We ran DFT-r2SCAN on K₃NiO₂ (P4/mmm) and found that its magnetic moment per atom is 0.00 Bohr magnetons per atom.
We ran DFT-HSE06 on Ra₂LaReO₆ (Fm3̄m) and found that its E_form is -2.57 eV atom⁻¹.
When Rb₂FeF₆ (C2/m) is calculated with r2SCAN+U, the average volume per atom is 15.7 Å³/atom.
When CdSi₄P₄Te (P2₁/m) is calculated with r2SCAN+rVV10, the average volume per atom is 24.0 Å³/atom.
We ran r2SCAN+U+rVV10 on CsCoO₂ (C2/c) and found that its average volume per atom is 19.7 Å³/atom.
We ran DFT-r2SCAN on GdCr₂Si₂C (P4/mmm) and found that its magnetic moment per atom is 0.00 Bohr magnetons per atom.
We ran r2SCAN+U on KFe3O5 (R32) and found that its maximum local magnetic moment is 3.97 μB, its saturation magnetization is 0.00 T and its energetic preference for ferromagnetism over the lowest-lying alternative ordering is -255 meV per magnetic atom.
When LuYCl₃ (C2/m) is calculated with HSEsol, the E_form is -2.04 eV atom⁻¹.
We ran r2SCAN+U on CrMoO₃ (R3̄) and found that its average volume per atom is 10.8 Å³/atom.
When TbAgAs2 (P4/nmm) is calculated with r2SCAN+rVV10, the E_form is -0.90 eV atom⁻¹.
We ran r2SCAN+rVV10 on NaRuIF5 (P-1) and found that its maximum local magnetic moment is 1.25 μB, its saturation magnetization is 0.00 T and its energetic preference for ferromagnetism over the lowest-lying alternative ordering is -24 meV per magnetic atom.
We ran DD-RSH-CAM with spin-orbit coupling on K₆BiH₂Br (Pmn2₁) and found that its theoretical lowest direct band-to-band transition energy minus band gap in DD-RSH-CAM is 0.00 eV.
We ran DFT-PBE on GdZnIn (P6₃mc) and found that its magnetic moment per atom is 0.00 Bohr magnetons per atom.
When AgSrLuTe₃ (Cmcm) is calculated with DFT-HSE06, the theoretical direct gap Eg^dir is 1.68 eV.
We ran DFT-r2SCAN on AlTaO₄ (I4₁/a) and found that its calculated density is 7.86 g/cm³ and its crystal binding energy relative to isolated atoms is 6.97 eV atom⁻¹. Measurements on AlTaO4 (alumotantite, Pbcn) find a density of 7.47 g/cm³.
When Ac₂SeF₄ (R3̄m) is calculated with r2SCANh, the E_form is -4.16 eV atom⁻¹.
When ScMoNi₆ (Pmm2) is calculated with DFT-r2SCAN, the magnetic moment per atom is 0.00 Bohr magnetons per atom.
When TlAuF₄ (I4/mcm) is calculated with DFT-HSE06, the theoretical energy band gap is 2.39 eV.
We ran PBEsol+DMFT at 600 K, paramagnetic on Li₂CrO₃ (Immm) (double counting: following, kelvin: 600) and found that its band gap of the paramagnetic state from DMFT is 0.0 eV, its m*/m_DFT from DMFT is 3.8, its DMFT electronic specific heat coefficient per formula unit is 70.1 mJ/(mol K²), its largest long-lived local moment of the paramagnet along a single axis from dynamical mean-field theory is 1.9 μB and its largest DMFT instantaneous on-site magnetic moment (z component) is 2.33 μB.
We ran DFT-r2SCAN on CaVO₂ (R3̄m) and found that its maximum local magnetic moment is 2.12 μB, its saturation magnetization is 0.00 T and its energetic preference for ferromagnetism over the lowest-lying alternative ordering is -176 meV per magnetic atom.
We ran DFT-PBEsol on NiV₄S₈ (C2/m) (remark: the magnetic order is undecided) and found that its magnetic moment per atom is 0.11 Bohr magnetons per atom.
When MoRu₅H₂ (Cm) is calculated with DFT-PBE, the bulk elastic modulus is 294 GPa.
We ran DFT-PBE on Lu₃IrAl₃Si₂ (P6̄2m) and found that its magnetic moment per atom is 0.00 Bohr magnetons per atom.
We ran DFT-r2SCAN on Cs₃MnO₃ (P1̄) and found that its spin polarisation of the current along its most favourable direction is 0.0 %, its largest altermagnetic band splitting is 0.00 eV and its mean altermagnetic spin-splitting energy ⟨ΔE⟩ is 0.000 eV.